* Ru (10-11) grain boundary with C at interstitial site 2 and N at interstitial site 3: LDA (VASP, on a learned potential's structure, mesh ang: 32) grain boundary segregation energy per defect -0.66 eV, grain boundary energy -0.98 J/m²
* Ir Σ27(115) GB (form 2) + H_Ir (tight site): PET-MAD (a learned potential) grain boundary segregation energy per defect -0.38 eV, grain boundary energy 1.20 J/m², GB expansion eGB 0.472 Å
* Σ17(410) grain boundary in Ir, second form, with S in hole 1 and N for its roomy atom, in a 2-fold cell: r²SCAN (VASP, on a learned potential's structure, cutoff ev: 450, mesh ang: 24) grain boundary segregation energy per defect -1.30 eV
* O-doped Mo Σ17(530) grain boundary (interstitial site 3): r²SCAN grain boundary segregation energy per defect -2.28 eV, grain boundary energy 0.81 J/m², GB expansion eGB 0.436 Å, area-specific resistance 1.004 fΩ m²
* a Σ3(111) grain boundary in W with H in hole 1: r²SCAN (our DFT code, on a learned potential's structure, coarse mesh) grain boundary segregation energy per defect -1.03 eV, grain boundary energy 1.74 J/m²
* second configuration of the Rh Σ19(331) GB with interstitial H at site 2 and O substituted at the compressed site, in a 3-fold supercell: PET-MAD (a learned potential, grain ang: 18, relaxed ang: 12) grain boundary segregation energy per defect -0.0400 eV, grain boundary energy 1.34 J/m², GB expansion eGB 0.653 Å
* Σ7(123) grain boundary in Rh with S at interstitial site 1: r²SCAN grain boundary segregation energy per defect -1.73 eV, GB expansion eGB 0.615 Å
* a Σ3(112) grain boundary in Cu with S for its roomy atom: r²SCAN grain boundary segregation energy per defect -0.29 eV, GB expansion eGB 1.16 Å